Simulation summary

HSE06 hybrid DFT run on Mg3Cd5Si4 (No. 215) (remark: doubtful: it includes the strain energy of another functional's geometry) finished: mixing energy relative to Mg2Si and Cd2Si in the Fm-3m structure = -20.41 meV atom⁻¹